At the rev-vdW-DF2 level, manganese ditelluride (MnTe$_{2}$) (#164) shows a density of states N(E) averaged over approximately E$_{F}$ ± 0.2 eV of 0.754 states/eV per atom, an average v$_{F}$ of 3.711 10⁵ m/s, a spin polarization P close to the Fermi level of -13.31 %, a highest spin magnetic moment among all atomic sites of 2.977 μB and an energy difference ΔE with respect to the R$\bar{3}$m phase of -4.49 meV atom⁻¹. As measured, MnTe2 (pyrite, Pa-3) has an ordered moment of 5 μB (for Mn).
At the vdW-DF3-opt2 level, ThSi2-type YSi2 (I41/amd) shows a density of states N(E) averaged over approximately E$_{F}$ ± 0.2 eV of 0.377 states/eV per atom.
According to PBEsol, CoNiInSb (Pmma) (+1.5% biaxial strain in the (100) plane) has a density of states N(E) averaged over approximately E$_{F}$ ± 0.2 eV of 0.700 states/eV per atom, a spin polarization P close to the Fermi level of -32.81 %, a highest spin magnetic moment among all atomic sites of 0.807 μB, a ΔE vs. the undeformed cell of 3.366 meV atom⁻¹ and a mean in-plane stress (negative in compression) of 2.419 GPa.
At the SCAN level, LuCoIr4 (Cmmm) (at 10 GPa) shows a density of states N(E) averaged over approximately E$_{F}$ ± 0.2 eV of 1.190 states/eV per atom.
According to BEEF-vdW, NiRh$_{4}$ (#166) has a density of states N(E) averaged over approximately E$_{F}$ ± 0.2 eV of 1.447 states/eV per atom, a spin polarization P close to the Fermi level of -13.11 % and a highest spin magnetic moment among all atomic sites of 0.530 μB.
According to LDA, Cu$_{2}$F$_{6}$Mg (#162) has a density of states N(E) averaged over approximately E$_{F}$ ± 0.2 eV of 0.882 states/eV per atom, a spin polarization P close to the Fermi level of -99.99 % and a highest spin magnetic moment among all atomic sites of 0.706 μB.
According to HSE06, Ir$_{4}$SnZn$_{3}$ (#139) has a density of states N(E) averaged over approximately E$_{F}$ ± 0.2 eV of 0.187 states/eV per atom, a Hill-averaged shear modulus G$_{H}$ of 103.5 GPa, an isotropic Young's modulus in the Voigt–Reuss–Hill (VRH) scheme of 269.5 GPa, a C$_{11}$ of 377.9 GPa, a C$_{12}$ of 127.5 GPa and a C$_{13}$ of 173.1 GPa.
At the LDA level, Co$_{2}$Ge$_{2}$NiRu (#156) (on the lattice of RuCo2NiSi2) shows a density of states N(E) averaged over approximately E$_{F}$ ± 0.2 eV of 0.860 states/eV per atom, a spin polarization P close to the Fermi level of -10.42 % and a highest spin magnetic moment among all atomic sites of 0.223 μB.
According to PBEsol, AgAl$_{3}$CoHf$_{3}$Pd (#174) (on the lattice of Hf3PdCoCuAl3) has a density of states N(E) averaged over approximately E$_{F}$ ± 0.2 eV of 0.395 states/eV per atom.
At the PBEsol level, AgCd$_{4}$Cu (#12) shows a density of states N(E) averaged over approximately E$_{F}$ ± 0.2 eV of 0.210 states/eV per atom.
According to r2SCAN, N2TeU2 (I4/mmm, no. 139) (shear strain of +5.4% between the [100] and [001] directions) has a density of states N(E) averaged over approximately E$_{F}$ ± 0.2 eV of 0.504 states/eV per atom, a spin polarization P close to the Fermi level of 100 % and a highest spin magnetic moment among all atomic sites of 1.971 μB.
At the r2SCAN level, Nb$_{9}$V (#123) shows a density of states N(E) averaged over approximately E$_{F}$ ± 0.2 eV of 1.548 states/eV per atom.
According to LDA, Au$_{3}$In$_{4}$Sn (#99) has a density of states N(E) averaged over approximately E$_{F}$ ± 0.2 eV of 0.344 states/eV per atom.
According to PBEsol, Al$_{4}$CoHf$_{2}$ (#8) (on the lattice of Ti2CoAl4) has a density of states N(E) averaged over approximately E$_{F}$ ± 0.2 eV of 0.634 states/eV per atom.
At the LDA level, Pd$_{8}$Te (#139) shows a density of states N(E) averaged over approximately E$_{F}$ ± 0.2 eV of 1.093 states/eV per atom.
At the r2SCAN level, Ag$_{3}$AlCo$_{4}$ (#8) (spins ferromagnetic) shows a density of states N(E) averaged over approximately E$_{F}$ ± 0.2 eV of 0.505 states/eV per atom, a spin polarization P close to the Fermi level of -43.70 % and a highest spin magnetic moment among all atomic sites of 1.957 μB.
At the rSCAN level, CuN$_{2}$Zr (#156) shows a density of states N(E) averaged over approximately E$_{F}$ ± 0.2 eV of 0.916 states/eV per atom and an average v$_{F}$ of 2.461 10⁵ m/s.
At the OFR2 level, AuCoTi$_{4}$ (#123) shows a density of states N(E) averaged over approximately E$_{F}$ ± 0.2 eV of 0.570 states/eV per atom, a spin polarization P close to the Fermi level of 5.41 % and a highest spin magnetic moment among all atomic sites of 0.852 μB.
At the r2SCAN level, CuGe (#71) (on the lattice of CuSi) shows a density of states N(E) averaged over approximately E$_{F}$ ± 0.2 eV of 0.253 states/eV per atom and an average v$_{F}$ of 9.186 10⁵ m/s.
At the r2SCAN level, Ir$_{7}$Pt (#42) (+1.5% uniaxial strain along [001]) shows a density of states N(E) averaged over approximately E$_{F}$ ± 0.2 eV of 1.278 states/eV per atom, a ΔE vs. the undeformed cell of 4.591 meV atom⁻¹ and a longitudinal stress in uniaxial tension (+) or compression (−) of 6.528 GPa.
At the HSE06 level, Al$_{3}$Ni$_{2}$Pt (#65) shows a density of states N(E) averaged over approximately E$_{F}$ ± 0.2 eV of 0.281 states/eV per atom.
According to PBEsol, CoFe$_{2}$Pd (#65) (+0.5% biaxial strain in the (001) plane) has a density of states N(E) averaged over approximately E$_{F}$ ± 0.2 eV of 0.730 states/eV per atom, a spin polarization P close to the Fermi level of -58.13 %, a highest spin magnetic moment among all atomic sites of 2.812 μB, a ΔE vs. the undeformed cell of 0.530 meV atom⁻¹ and a mean in-plane stress (negative in compression) of 1.597 GPa.
At the HSE06 level, Co$_{4}$LaNb (#216) shows a density of states N(E) averaged over approximately E$_{F}$ ± 0.2 eV of 0.837 states/eV per atom.
According to TM, BiCdPSr$_{2}$ (#123) has a density of states N(E) averaged over approximately E$_{F}$ ± 0.2 eV of 0.217 states/eV per atom.